Simulation summary

formula; case; functional; remark; Y 3d core-level shift relative to the same site in the perfect crystal [eV]; ΔE_B(Y 3d) relative to the perfect-crystal Y site average [eV]
C-type Y₂O₃; pair made of the O self-interstitial and the O self-interstitial (Oᵢ–Oᵢ), charge 0, atom: Y with 8 O at 2.22 to 2.46 Å, 2.2 Å from the defect; PBEsol ΔSCF on r2SCAN geometries; such values missed their lab check, which had only other elements; 0.08; 0.05